With DFT (PBEsol), we obtain for In5AlAs3PSb2 (Pm) a mean atomic volume of 29 Å³/atom.
Calculations on a (101)-oriented RhAl8 surface (I4/mmm) (10.7 Å film) with hybrid DFT (HSE06) yield a theoretical band-gap energy of 0.0 eV.
Calculations on HfAgZn14 (Amm2) with DFT (r2SCAN) yield an a of 8.441 angstrom, a unit-cell parameter b of 6.287 angstrom and a lattice constant c of 9.144 angstrom.
Calculations on V8Sn (I4/mmm) with PET-OMat-S (machine-learned potential) yield an elastic constant C44 of 48.05 GPa, a Voigt-Reuss-Hill Poisson ratio ν_VRH of 0.362, a polycrystalline longitudinal sound velocity of 5.729 km/s, an isotropic aggregate VS of 2.666 km/s and a θD from elastic constants of 367.3 K.
Calculations on a (001)-oriented Pd3Se4 surface (C2/m) (11.1 Å film) with rMS-RPBEl (remark: doubtful: it includes the strain energy of another functional's geometry) yield a γ_surf of 0.7 J m⁻².
With DFT (r2SCAN), we obtain for a neutral Hg-on-S antisite (next to 2 Hg and 4 Mg) in Mg3HgS4 (Cmmm) (32-atom cell, from the pure elements) a ΔEf of 3.4 eV.
With PET-OMat-S (machine-learned potential), we obtain for Zr2Al2Si2C5 (R-3m) a ΔEf of -0.3 eV/atom.
With DFT (r2SCAN), we obtain for VMoRu (P4/nmm) a mean atomic volume of 14 Å³/atom.
Calculations on a (010)-oriented V3S4 surface (C2/m) (6.4 Å film) with PBEsol+DMFT (remark: not the ground state) yield a largest local d moment surviving at long times in the paramagnet of 2.509 Bohr magnetons and a largest instantaneous d-electron local moment of 2.794 Bohr magnetons.
Calculations on a (10-11)-oriented Ta2Mo5 surface (R-3m) (11.4 Å film) with HSE12s (remark: doubtful: it includes the strain energy of another functional's geometry) yield a γ_surf of 3.6 J m⁻².
With DFT (r2SCAN), we obtain for a neutral Rh-on-Zn antisite in LaRh2Zn3 (P6/mmm) (36-atom cell) a density of states N(E) averaged over approximately EF ± 0.4 eV of 0.526 states/eV per atom.
Calculations on a (0001)-oriented Pd2Sn3 surface (P63/mmc) (19.5 Å film) with HISS yield a theoretical band-gap energy of 0.0 eV.
With hybrid DFT (HSE06), we obtain for Mg2NF (I41/amd) a strong-absorption onset (α = 10 μm⁻¹) of 4.903 eV, a reflectance at 589 nm of 8.148 %, a n(589 nm) of 1.799, an imaginary part of the refractive index at 589 nm of 0.000, a n(193 nm) of 2.094 and an imaginary part of the refractive index at 193 nm of 0.301.
Calculations on Y3Au2Zn (P4/mmm) with DFT (PBEsol) yield a density of states N(E) averaged over approximately EF ± 0.2 eV of 0.697 states/eV per atom, a G_VRH of 35.93 GPa, a modulus of elasticity (Hill average) of 94.37 GPa, an elastic constant C11 of 122.5 GPa, an elastic constant C12 of 66.97 GPa and an elastic constant C13 of 64.07 GPa.
With DFT (PBEsol), we obtain for a (001)-oriented MnFeGe surface (Pnma) (11.2 Å film) a γ_surf of 2.1 J m⁻².
Calculations on a (010)-oriented Mg4La2NiAu surface (Amm2) (11.0 Å film) with DFT (PBEsol) yield a density of states N(E) averaged over approximately EF ± 0.2 eV of 0.726 states/eV per atom.
Calculations on a neutral Cl interstitial in Li2AgMnCl6 (P1) (30-atom cell) with DFT (r2SCAN) yield a net spin magnetization integrated over the cell of 11 Bohr magnetons and a largest single-site spin moment (m_max) of 3.781 Bohr magnetons.
Calculations on CsRb2In9 (I-4m2) with DFT-LDA (remark: doubtful: it includes the strain energy of another functional's geometry) yield a ΔEf of -0.2 eV/atom.
With r2SCAN+rVV10, we obtain for a freestanding sheet of TeSe2 (C2/m) (2 layers) an ionization energy of 5.2 eV.
With hybrid DFT (HSE06), we obtain for Ga substituting for Mo in A15 Mo3Al (Pm-3n) (1 in 24) a density of states N(E) averaged over approximately EF ± 0.4 eV of 0.380 states/eV per atom.
With hybrid DFT (HSE06), we obtain for Mn substituting for Cd (site 3 of 5) in Cd5Hg2S6Se (Imm2) (1 in 10) a theoretical largest gap near EF of 1.199 eV, a theoretical HOMO-LUMO energy gap ΔEHL of 1.199 eV, a net spin magnetization integrated over the cell of 5 Bohr magnetons and a largest single-site spin moment (m_max) of 4.496 Bohr magnetons.
With DFT (r2SCAN), we obtain for a (001)-oriented NiPS surface (P21/c) (10.9 Å film) a ⟨dNN⟩ of 2.167 angstrom, a distance between the top and bottom atomic planes of the slab of 9.417 angstrom and a shortest interatomic distance of 2.122 angstrom.
Calculations on P substituting for C in TaNbCN (P3m1) (1 in 9) with DFT (r2SCAN) yield an a of 3.020 angstrom, a lattice constant c of 5.786 angstrom, an average distance from the dopant site to its 6 nearest neighbors of 2.371 angstrom and a relative variation of the volume per atom of 2.353 %.
With hybrid DFT (HSE06), we obtain for Mg9InGa2 (P4/mmm) a bulk modulus B of 43 GPa.